First-principles data

compound & space group & case & method & remark & result \\
\hline
SrCd5Bi4 & P-3m1 & +0.5% uniaxial strain along [11-20] & DFT (PBEsol) & - & density of states within about 0.2 eV of the Fermi level 0.273 states/eV per atom; energy relative to the unstrained cell 0.032 meV/atom; uniaxial stress, positive in tension 0.102 GPa \\
Ag3BiSe4 & I-42m & -1.2% biaxial strain in the (001) plane & r2SCAN meta-GGA & - & density of states within about 0.2 eV of the Fermi level 0.514 states/eV per atom; energy relative to the unstrained cell 0.715 meV/atom; mean in-plane stress, positive in tension -0.333 GPa \\
Lu4FeZn3 & P4/mmm & - & DFT-LDA & - & density of states within about 0.2 eV of the Fermi level 0.799 states/eV per atom \\
PtSn4 & Ccce & +0.75% shear strain between [010] and [001] & DFT-LDA & - & density of states within about 0.2 eV of the Fermi level 0.328 states/eV per atom \\
Pt6GaSn & Fm-3m & at 3 GPa & r2SCAN meta-GGA & - & density of states within about 0.2 eV of the Fermi level 0.476 states/eV per atom \\
Ir5Sn2 & P4/mmm & - & mBEEF & - & density of states within about 0.2 eV of the Fermi level 0.997 states/eV per atom \\
Ta5Ag3 & C2/m & - & WC & - & density of states within about 0.2 eV of the Fermi level 0.844 states/eV per atom \\
Ba2IrO6 & Fm-3m & +4.5% biaxial strain in the (110) plane & vdW-DF2 & - & density of states within about 0.2 eV of the Fermi level 0.670 states/eV per atom \\
Mg2Cu & P4/mmm & - & DFT (PBEsol) & - & density of states within about 0.2 eV of the Fermi level 0.386 states/eV per atom; mean Fermi velocity 9.257 10⁵ m/s; energy relative to the P-3m1 structure -76.33 meV/atom \\
Ru2AgCu3 & Amm2 & +1.5% uniaxial strain along [001] & HSE06 hybrid DFT & - & density of states within about 0.2 eV of the Fermi level 0.606 states/eV per atom; energy relative to the unstrained cell 1.287 meV/atom; uniaxial stress, positive in tension 2.028 GPa \\
Ni3Cu5 & P4mm & -1% uniaxial strain along [110] & vdW-DF-cx & - & density of states within about 0.2 eV of the Fermi level 0.910 states/eV per atom \\
Sc5Co4Ga & P4/mmm & - & r2SCAN meta-GGA & - & density of states within about 0.2 eV of the Fermi level 0.375 states/eV per atom; spin polarisation near the Fermi level 10.34 %; largest spin moment on one atom 1.297 μB \\
ZrSnS2Se2 & C2/m & - & rVV10 & - & density of states within about 0.2 eV of the Fermi level 0.226 states/eV per atom; shear modulus (Hill average) 16.11 GPa; Young's modulus (Hill average) 41.82 GPa; Poisson's ratio (Hill average) 0.298 \\
Hg5Cu3 & P4/mmm & - & HSEsol & doubtful: it relaxed to a cell whose proportions differ from the given one's by over 8% & density of states within about 0.2 eV of the Fermi level 0.230 states/eV per atom \\
Nb6NiAu & Pm-3 & - & DFT-LDA & - & density of states within about 0.2 eV of the Fermi level 1.328 states/eV per atom \\
Fe5CoRh2 & I4/mmm & - & rMS-RPBEl & - & density of states within about 0.2 eV of the Fermi level 0.459 states/eV per atom; spin polarisation near the Fermi level -49.21 %; largest spin moment on one atom 3.036 μB \\
Ti2AlC & R3m & - & HSE06 hybrid DFT & - & density of states within about 0.2 eV of the Fermi level 0.250 states/eV per atom; mean Fermi velocity 5.501 10⁵ m/s \\
ReSSe & P3m1 & - & MGGAC & - & density of states within about 0.2 eV of the Fermi level 0.874 states/eV per atom \\
HgRu2P & Cmcm & - & DFT (PBEsol) & - & density of states within about 0.2 eV of the Fermi level 0.760 states/eV per atom \\
Fe6AlGaB & P-6 & spins ferromagnetic & DFT (PBEsol) & - & density of states within about 0.2 eV of the Fermi level 0.723 states/eV per atom; spin polarisation near the Fermi level -30.25 %; largest spin moment on one atom 2.229 μB \\
RhRu7 & Fm-3m & - & WC & - & density of states within about 0.2 eV of the Fermi level 0.997 states/eV per atom \\
TiRhPtCu & Pmmm & at 3 GPa & HISS & - & density of states within about 0.2 eV of the Fermi level 0.135 states/eV per atom \\
Au5Bi & P2/m & - & HSE06 hybrid DFT & doubtful: it relaxed to a cell whose proportions differ from the given one's by over 8% & density of states within about 0.2 eV of the Fermi level 0.280 states/eV per atom \\
MgPd2Ag & Fm-3m & - & r2SCAN meta-GGA & - & density of states within about 0.2 eV of the Fermi level 0.193 states/eV per atom; shear modulus (Hill average) 27.29 GPa; Young's modulus (Hill average) 76.24 GPa; energy relative to the P4/mmm structure 6.80 meV/atom; Poisson's ratio (Hill average) 0.397 \\